DFT results

Task: estimate the LAK on r2SCAN geometries result for an O atom (bonded to 1 In, 1 Ga and 2 Zn at 1.87 to 2.18 Å) in amorphous InGaZnO4 (non-defective cell, melt-quench realization 5) (remark: such values missed their lab check; a learned potential made the glass).
Answer: quadrupole coupling C_Q of ¹⁷O -1.69 MHz